Calculated properties

Compound; Space group; Case; Functional; Remark; Result
Si30B8O72 model of borosilicate glass with four B for every 15 Si; -; reaction Si-O + H2 → Si-H + H-O of one molecule with one Si-O bond, one representative site, d(Si–O) = 1.62 Å, ∠Si–O–Si = 136°, attacked Si bound to 4 O, leaving O to 2 Si; transition-state theory on r2SCAN+rVV10; "not checked against measurements; the glass is a bond-switching model; no tunnelling or back reaction"; "log10 of the prefactor in s⁻¹ (including the zero-point term, 25 °C) 11.5; log10 of the rate constant in s⁻¹ (once the molecule is beside the bond, 400 °C) -7.9; log10 of the rate per bond in s⁻¹ (in equilibrium with the gas at 1 bar, 400 °C) -13.8; log10 of the prefactor in s⁻¹ (including the zero-point term, 400 °C) 11.4; log10 of the rate constant in s⁻¹ (once the molecule is beside the bond, 900 °C) 0.2; log10 of the rate per bond in s⁻¹ (in equilibrium with the gas at 1 bar, 900 °C) -5.1"
β-ZrF4(100) slab with one ZrF4 unit added; -; ligand transfer F* + HI → I* + HF, which hands I to the added Zr atom (originally bonded to 6 F), periodic surface cell, 1.54 nm² in area; ωB97M-V//r2SCAN+rVV10; not checked against measurements; "adsorption energy before reaction (negative if bound) -0.30 eV; reaction energy (from the separated reactants to the separated products) 0.45 eV; reaction energy (from the separated reactants to the adsorbed products, before desorption) -0.09 eV; desorption energy of the gaseous product 0.54 eV"
hafnium zirconate; Pc; nitrogen-on-oxygen substitution (NO), O site, 2 Hf + 2 Zr neighbours at a mean 2.19 Å, net moment 1 μB at charge +6 and 0 μB at charge +5; HSE06; "it has rearranged away from the named sites; one charge is never the lowest (negative U); an unsure charge correction; a lower structure may be missing; from an extrapolated curve; such values missed their lab check"; "relaxation energy (charge +5, from the geometry of charge +6) 1.27 eV; Huang Rhys factor (charge +5, from the geometry of charge +6) 39"
additional rhodium atom in the amorphous Si4O5N2 matrix; -; +1 charge state, Fermi level at the middle of the gap, averaged over supercells using the most stable site in each; PBEsol on r2SCAN geometries; "not checked against measurements; a learned potential made the glass; this method may prefer other sites"; "solution energy (against bulk Rh) 3.16 eV; solution energy (against a free Rh atom) -3.51 eV"
amorphous In-Ga-Zn oxide (In:Ga:Zn = 1:3:6); -; "In atom (bonded to 5 O; 3.17 Å from the defect) at an O vacancy holding two H (charge +2; as one H on metal and a hydroxyl; the missing O was bonded to 3 In and 1 Zn; nearest metals In at 2.2 Å, In at 2.4 Å, Zn at 2.5 Å, In at 3.1 Å and In at 3.2 Å)"; r2SCAN; "such values missed their lab check, which had only other elements; a learned potential made the glass"; "quadrupole coupling C_Q of ¹¹⁵In -131 MHz; field-gradient asymmetry η 0.07"
adsorbate-free Si(001)-(2×1); -; reaction SnH4(g) → SnH3* + H* (dissociative adsorption) at the two atoms of one dimer (bare Si and bare Si), slab model with a 2.36 nm² lateral cell; transition-state theory on HSE06-D3(BJ)//r2SCAN+rVV10; "r2SCAN+rVV10 missed its lab check on barriers; a barrierless path may exist"; "log10 of the rate constant of crossing the barrier in s⁻¹ (from the adsorbed state, 400 °C) 11.2; log10 of the rate constant of crossing the barrier in s⁻¹ (from the adsorbed state, 600 °C) 11.4; log10 of the rate constant of crossing the barrier in s⁻¹ (from the adsorbed state, 800 °C) 11.5; log10 of the rate constant of crossing the barrier in s⁻¹ (from the adsorbed state, 1000 °C) 11.5"
Sr-site co-substituted SrTiO3 perovskite (1 Bi + 1 Na, 8-f.u. cell); -; most favorable arrangement found, cell and ions relaxed, space group P1, pseudo-cubic axes with a ≤ b ≤ c, monodomain fixed-strain response at 0 K; r2SCAN+rVV10 with PBEsol's Born charges and ε∞; "this method missed its lab check; functionals give different space groups; the cell is polar, so this may be a frozen ferroelectric's response; omits the quantum motion that keeps real SrTiO3 non-polar"; "permittivity between fields of ±1 MV/cm (along b) 274; polarization induced by 1 MV/cm (along b, in the stiffer sense) 22.52 μC/cm²; energy density stored at 1 MV/cm (along b, in the stiffer sense) 7.43 J/cm³"
clean GaP(110) surface; -; reaction Mg (adatom) + Ga (top layer) → Mg (top layer) + Ga (adatom) (incorporation of an adatom), slab model with a 1.25 nm² lateral cell; ωB97M-V//r2SCAN+rVV10; not checked against measurements; incorporation energy (negative if favourable) -0.40 eV
one Au adatom on monolayer WSe2 stretched biaxially by 1.5%; -; -; transition-state theory on PBEsol; "the same calculation in r2SCAN+rVV10 missed its lab check on barriers; the prefactor is assumed, and may be tenfold off"; "rate per path of hopping in the easiest direction (25 °C) 1.2e+11 s⁻¹; rate per path of hopping in the easiest direction (100 °C) 3.3e+11 s⁻¹"
O_i near the a-HfO2/a-InGaZnO4 interface; -; 0.7 Å into amorphous InGaZnO4 from interface 1, bonded to 1 In + 1 O at charge +1 and to 1 Ga + 1 In + 1 Zn at charge -2; HISS; "one site in one model; a metastable level in HSE06; includes a wider rearrangement of the stack; the defect moves or rebonds away from this site; not converged with the cell's size; its depth differs with its charge; the same calculation in HSE06 missed its lab check"; transition level above valence band of amorphous InGaZnO4 (-1/-2) 2.32 eV
the gas-phase ligand exchange Ni(CH2CHCH2)Cp + SiF4 → NiCpF + SiF3CH2CHCH2; -; -; ωB97X-D3(BJ); spin-contaminated; "transition-state entropy at 298 K and 1 bar (relative to the separated reactants, singlet path, step 2 of 2) -151.4 J/(mol K); zero-point contribution to the transition-state enthalpy (relative to the separated reactants, singlet path, step 2 of 2) 0.4 kJ/mol"
hydrogen interstitial (H_i) in a-In-Ga-Zn-O with In:Ga:Zn = 1:1:2; -; Fermi energy at E_C, chemical potential set by ½H2; HISS; "a learned potential made the glass; not checked against measurements"; standard deviation over samples of the formation energy at the most stable site (charge +1) 0.16 eV
fifth intermediate in the aqueous cleavage of the Si-N bond of Si(NHSiH3)2F-NHSiH3 (a cluster model of silicon nitride) by HF with H3PO4; -; "3 further explicit waters, etchant at 1 mol/L, its parts already together, associative path; at this point: adduct"; B3LYP-D4/C-PCM; -; "Si-N distance (bond to the leaving group) 1.929 Å; Si-O distance (new bond) 1.716 Å; angle between the new bond and the bond to the leaving group 93 degrees"
interfacial diffusion of Cl at the Cu(111)/α-Al2O3(0001) coincidence interface with Al termination; -; 13:4 supercell match, relative rotation 13.9°, with the strain (-4.2% and -4.2%) applied to Al2O3; PBEsol; "the same calculation in r2SCAN missed its lab check; an idealized interface; metastable, as the host can rebuild around the defect; the cell's two interfaces act on each other across the thin layer"; segregation energy from its most stable site in bulk Cu (negative if bound) -1.87 eV
amorphous Si40C44H60 (SiC:H, [H] = 42 at.%); -; one NO molecule, at the bottleneck in one periodic cell, closest contact 1.84 Å between N of the gas and H of the glass, opening centred 1.84 Å from the nearest atom of the undisturbed structure; rev-vdW-DF2 on r2SCAN+rVV10 geometries; "not checked against measurements; the glass is a bond-switching model; the search can miss sites where the gas takes an electron or reacts; for the intact gas, which may also react with the glass"; "barrier to permeation (highest point of the easiest path through the glass, relative to the free gas) 1.38 eV; barrier to diffusion (highest point of the easiest path through the glass, relative to the lowest site) 1.76 eV"
reaction 5 Ti(N(CH3)2)2Cl2(g) + 3 SiCl4(g) + 6 H2(g) → Ti5Si3(s) + 10 CH3NCH2(g) + 22 HCl(g); -; -; optB88-vdW//rev-vdW-DF2; this method missed its lab check, putting depositions too far uphill; "electronic reaction energy 35.28 eV; reaction free energy with each gas at 1 bar (200 °C) 21.27 eV; reaction free energy with each gas at 1 bar (300 °C) 18.71 eV; reaction free energy with each gas at 1 bar (400 °C) 16.15 eV"
SiH3Cl/C6H6-covered tetragonal MoSi2(112) (Si-terminated, 1.8 C6H6/nm²); -; slab area 1.65 × 10⁻¹⁴ cm² per cell; optB88-vdW//rev-vdW-DF2; the same calculation in rev-vdW-DF2 missed its lab check on clean surfaces; adsorption energy (negative if bound) -0.53 eV
the aqueous cleavage of the Si-C bond of Si(OSiH3)(OH)2-CH3 (a cluster model of a low-k organosilicate) by NH2O⁻; -; 3 further explicit waters, etchant at 1 mol/L, associative path; PBE0-D3(BJ)/SMD//B3LYP-D4; "this method missed its lab check; the change with temperature is unreliable; B3LYP-D4 and ωB97M-V disagree, so the saddle may be misplaced"; log10 of the Eyring rate per bond in s⁻¹ (80 °C, 1 mol/L of etchant) -10.0
baddeleyite-type hafnium(IV) oxide; -; tantalum–yttrium defect pair (TaHf–YHf), charge +1, spin 1/2, about C1 symmetry, nucleus: O with 3 Hf at 2.03 to 2.15 Å, 2.76 Å from the atom with the most spin; HSE06; -; "principal ¹⁷O hyperfine value (smallest in size) 0.06 MHz; principal ¹⁷O hyperfine value (middle in size) 0.41 MHz; principal ¹⁷O hyperfine value (largest in size) -28.8 MHz; core-polarization part of the isotropic ¹⁷O hyperfine coupling 8.13 MHz"
2H-aluminium nitride; -; zirconium–nitrogen defect pair (Zr_{Al}–N_{i}), charge -1, spin 1/2, about C1 symmetry, nucleus: Al with 5 N at 1.89 to 1.97 Å, 1.89 Å from the atom with the most spin; PBEsol on HSE06 geometries; this charge is never the stable one; "quadrupole coupling eQVzz/h of ²⁷Al 4.33 MHz; net spin on the atom (in its Voronoi cell) 0.003 electrons"
Al4Sb3As; P-43m; tin-on-antimony substitution (SnSb), ordered phase of the alloy; r2SCAN+rVV10 with HSE06 band edges; "a further charge may be stable; this method missed its lab check"; "highest stable charge 0.00 e; lowest stable charge -1 e"
gas-phase dissociative ionization e⁻ + SiCl2(NMe2) → SiCl2 + NMe2⁺ (rearranged) + 2 e⁻; -; -; CCSD(T)//ωB97X-D3(BJ); not checked against measurements; thermochemical threshold energy at 0 K 8.02 eV
interstitial H in amorphous Al-Sn-Zn oxide (Al:Sn:Zn = 1:2:4); -; mean over sites; DD-PBE0; "a learned potential made the glass; not checked against measurements; leaves out levels buried in the valence band, so may be too shallow; some of its traps are shallow in r2SCAN, and may ionise in a larger cell"; filled Kohn-Sham defect level relative to the conduction band minimum (charge -1, as a hydroxyl beside two trapped electrons) -2.28 eV
a-InGaZnO (In:Ga:Zn = 2:3:1); -; Ga atom (bonded to 5 O at 1.89 to 2.13 Å), defect-free quenched configuration #4; HSE06 on r2SCAN geometries; "such values missed their lab check; a learned potential made the glass"; quadrupole coupling C_Q of ⁷¹Ga -11.6 MHz
the aqueous cleavage of the Si-F bond of Si(OH)3-F by acid hydrolysis with H3O⁺; -; 1 further explicit water, etchant at 1 mol/L, associative path; DLPNO-CCSD(T)/CBS//B3LYP-D4 plus ωB97M-V/SMD solvation; "this method missed its lab check; with so few waters the barrier may be far off"; "Gibbs energy barrier at 25 °C (largest rise from the reactants or any minimum reached first) 117.7 kJ/mol; log10 of the Eyring rate per bond in s⁻¹ (25 °C, 1 mol/L of etchant) -7.8"
amorphous InGaZnO4; -; "Ga atom (bonded to 4 O; 3.28 Å from the defect) at an O vacancy with one H 2.2 Å away (charge -1; as H on metal; the missing O was bonded to 1 Ga and 2 Zn; the metals nearest to the vacant site are Zn at 1.6 Å, Ga at 1.7 Å, Zn at 1.7 Å, Zn at 2.7 Å and Zn at 3.3 Å)"; LAK on r2SCAN geometries; "such values missed their lab check; a learned potential made the glass; it may ionize in a larger cell; metals trap two of the electrons, and in HSE06 such forms are almost never as stable as charge +1"; quadrupole coupling C_Q of ⁷¹Ga -22.3 MHz
α-cristobalite SiO2(101) with 4.9 single silanols per nm²; -; "band of the O-H stretch of hydrogen-bonded OH bonded to Ge (mixed with the O-H stretch of hydrogen-bonded OH bonded to Si; the lower in wavenumber of 2 such; one mode per cell) at the reacting site before the step Ge-O-H* + Hf(NMe2)4 → Ge-O-Hf(NMe2)3* + HNMe2 (earlier: GeCl4 binds at O-H and loses Cl as HCl, then H2O replaces the grafted group's Cl with OH, releasing HCl (three times)), 1.6 nm² cell"; rev-vdW-DF2; not checked against measurements; infrared intensity (per cell, field normal to the surface) 15 km/mol
amorphous Ga-Zn oxide (Ga:Zn = 2:1); -; "nearest metal to an H on metal at an O vacancy holding one H (charge -1; with two electrons trapped on metals)"; LAK on r2SCAN geometries; "such values missed their lab check; a learned potential made the glass; some sites may ionize in a larger cell; some sites include a lasting rearrangement of the glass"; "size of the quadrupole coupling C_Q of ⁷¹Ga (mean over 20 sites where that is Ga) 20.4 MHz; size of the quadrupole coupling C_Q of ⁷¹Ga (lowest of 20 sites where that is Ga) 7.8 MHz; size of the quadrupole coupling C_Q of ⁷¹Ga (highest of 20 sites where that is Ga) 39.9 MHz; scatter (1σ) of the size of the quadrupole coupling C_Q of ⁷¹Ga (over 20 sites where that is Ga) 8.3 MHz; size of the quadrupole coupling C_Q of ⁷¹Ga (mean over the 11 sites where it's bonded to 3 O and 1 H) 21.1 MHz; size of the quadrupole coupling C_Q of ⁷¹Ga (mean over the 9 sites where it's bonded to 4 O and 1 H) 19.6 MHz"
bilayer of ZrSSe (Se-Zr-S from the bottom) on ZrSSe (S-Zr-Se from the bottom) in AbC CbA stacking; -; stacking written from the bottom layer up, anion sites capitalized; r2SCAN+rVV10; not checked against measurements; "energy relative to AbC AcB stacking 69.60 meV per unit cell; interlayer spacing between the facing atomic planes 3.716 Å"
gaseous Hf(NMe2)2(OiPr); -; name: bis(dimethylamido)(isopropoxo)hafnium; G0W0@ωB97X-D3(BJ)//ωB97X-D3(BJ); not checked against measurements; "binding energy of occupied level 13 (counted from the highest, with levels of like energy grouped) 15.3 eV; binding energy of occupied level 14 (counted from the highest, with levels of like energy grouped) 15.4 eV; binding energy of occupied level 15 (counted from the highest, with levels of like energy grouped) 15.8 eV; binding energy of occupied level 16 (counted from the highest, with levels of like energy grouped) 16.2 eV; binding energy of occupied level 17 (counted from the highest, with levels of like energy grouped) 19.2 eV; binding energy of occupied level 18 (counted from the highest, with levels of like energy grouped) 19.7 eV"
aqueous cleavage of the Si-As bond of SiH2(OH)-AsH2 (a cluster model of arsenic-doped silicon) by F⁻ with NH4⁺; -; associative route in 1 M pre-associated etchant with 3 extra explicit solvent waters; ωB97M-V/SMD//B3LYP-D4; this method missed its lab check; "gas-phase electronic part of the Gibbs energy barrier at 25 °C -24.8 kJ/mol; continuum solvation part of the Gibbs energy barrier at 25 °C 3.8 kJ/mol; zero-point part of the Gibbs energy barrier at 25 °C 8.4 kJ/mol; thermal enthalpy part of the Gibbs energy barrier at 25 °C 0.8 kJ/mol; entropic (-TΔS) part of the Gibbs energy barrier at 25 °C 49.5 kJ/mol"
GaAl3P4; P-43m; hafnium-on-gallium substitution (HfGa), chemically ordered alloy, elemental reservoirs (Δμ_i = 0 for all species); HSE06; "a hybrid suits this metal reservoir poorly; not checked against measurements"; "formation energy with Fermi level in mid gap 0.33 eV; most stable charge with Fermi level in mid gap 1 e; formation energy with Fermi level at valence band top (charge +1) -0.82 eV; formation energy with Fermi level at valence band top (charge 0) 1.13 eV"